First-principles data

Q: What does transition-state theory on HSE06-D3(BJ)//r2SCAN+rVV10 give for the reaction O-H* + ZrCl4 → O-ZrCl3* + HCl at a full inhibitor layer of (dimethylamino)trimethylsilane (bound by SiMe3(NMe2) + H* → SiC3H9* + C2H7N; 2.8 per nm²), less one molecule per cell, on amorphous SiO2 with 4.1 OH per nm² (1.45 nm² cell, gas at 10 Pa) (remark: not checked against measurements; one patch of a glass that a learned potential made; the slab has a lower form; with estimated vibrations)?
A: The Arrhenius activation energy Ea with the adsorbed state as initial state, T = 250 °C is 0.70 eV, the log k (base 10, k in s⁻¹) for the surface reaction from the adsorbed state at 250 °C is 6.4, the log10(k_−1/s⁻¹) for the reverse step at 250 °C is 10.7, the Ea for desorption of the gaseous product (Arrhenius, 250 °C) is 0.35 eV, the log10[k_des(product) (s⁻¹)] at 250 °C is 12.2 and the base-10 logarithm of the reactive sticking coefficient, 250 °C is -1.4.

Task: estimate the HSE06 (partly with r2SCAN force constants) + T-matrix and Boltzmann transport result for a substitutional H impurity at the As site in c-boron arsenide (1E20 defects/cm3, defect charge -1 e, 1 unpaired e⁻, H relaxed away from the ideal site, free-carrier scattering not included) (remark: the same calculation in r2SCAN missed its lab check on dopants that give free carriers; leaves out scattering by the defect's spin or reorientation).
Answer: avg. phonon-defect scattering rate (ΔM only, f = 1.5 THz) 0.19 ns⁻¹, avg. phonon-defect scattering rate (ΔM only, f = 2 THz) 0.57 ns⁻¹, avg. phonon-defect scattering rate (ΔM only, f = 3 THz) 2.6 ns⁻¹, avg. phonon-defect scattering rate (ΔM only, f = 4 THz) 7.9 ns⁻¹, avg. phonon-defect scattering rate (ΔM only, f = 6 THz) 38 ns⁻¹ and avg. phonon-defect scattering rate (ΔM only, f = 8 THz) 69 ns⁻¹

Q: What does B2GP-PLYP-D3(BJ)//ωB97X-D3(BJ) give for dissociative ionization of gaseous SbCl2Br into SbCl2 + Br⁺ + 2 e⁻ by electron impact (remark: not checked against measurements)?
A: The minimum energy thermochemically required for the reaction at 0 K is 14.46 eV.

Q: What does r²SCAN give for the O interstitial adjacent to the N interstitial in silicon (Si) (charge +1, Cs symmetry, local vibrational mode: the highest of 6)?
A: The harmonic wavenumber shift Δν for ¹⁵N-for-¹⁴N substitution at the defect's nitrogen atom is -27.8 cm-1 and the harmonic ¹⁶O → ¹⁸O isotope shift for the defect O atom is -2.4 cm-1.

Task: estimate the r2SCAN+rVV10 result for GaN:Mg,Zr (25 and 25 cat%, respectively), layered hexagonal structure with the layers fixed flat (zero external stress, random alloy modelled by one Ga24Mg12Zr12N48 SQS) (remark: not checked against measurements).
Answer: a 3.504 Å and c-axis lattice parameter 4.558 Å

Task: estimate the HSE06 + transition-state theory with r2SCAN prefactors result for V_O defect in amorphous In-Ga-Zn oxide, In/Ga/Zn = 1/1/4 (sample-averaged value) (remark: a learned potential made the glass; not checked against measurements).
Answer: activation energy for defect diffusion (charge +2, 100–400 °C) 1.54 eV

Q: What does binary-encounter-Bethe (BEB) theory on Hartree-Fock orbitals with an ωB97M-V threshold give for gaseous MnBr(CO) (name: bromo(carbonyl)manganese) (remark: not checked against measurements; Hartree-Fock's electronic state may differ from DFT's)?
A: The total ionisation cross section σ_ion for 8 eV electrons is 0.0348 Å², the total ionisation cross section σ_ion for 10 eV electrons is 0.243 Å², the total ionisation cross section σ_ion for 12 eV electrons is 0.650 Å², the total ionisation cross section σ_ion for 15 eV electrons is 1.93 Å², the total ionisation cross section σ_ion for 20 eV electrons is 4.02 Å² and the total ionisation cross section σ_ion for 30 eV electrons is 6.93 Å².

Q: What does r2SCAN+rVV10 give for P42/nmc Hf0.5Zr0.5O2 containing 1.56% uncompensated V_O per O site (lattice-matched to the polar phase's (111) plane under +2% biaxial strain, own minimum-energy orientation, cation disorder from a single Hf16Zr16O63 SQS) (remark: the tetragonal cell is distorted, and is tetragonal only on average)?
A: The mean Bader net atomic charge on hafnium is 2.73 e, the mean Bader net atomic charge on zirconium is 2.62 e and the mean Bader net atomic charge on oxygen is -1.36 e.